DFT results

[PET-OMat-S (machine-learned potential)] trigonal ZnHg2S2Se [P3m1, no. 156], -3% uniaxial strain along [1-100]: volume = 25.5 Å^3/atom
[PW91] tetragonal CdAgHf2 [P4mm, no. 99], +1.5% biaxial strain in the (001) plane: volume = 21.1 Å^3/atom
[MACE-MPA-0 (machine-learned potential)] Cd6S2Se3Te [P31m], +2.4% uniaxial strain along [0001]: volume = 30.1 Å^3/atom
[DFT (LDA)] trigonal Al2InAs3 [P3m1, no. 156]: volume = 24.1 Å^3/atom